1. francium europium bromide FrEuBr$_3$ in Cmcm: r2SCAN+rVV10 site moments (Eu) 6.89 μB
2. C$_{12}$H$_{32}$CuF$_2$N$_4$O$_4$ in P-1: r2SCAN+rVV10 site moments (Cu) 0.59 μB
3. Tl3La2CeSe6 in C2/m: r2SCAN+rVV10 site moments (Ce) 1.01 μB
4. CrHI$_4$ in C2/c: r2SCAN+U+rVV10 site moments (Cr) 3.17 μB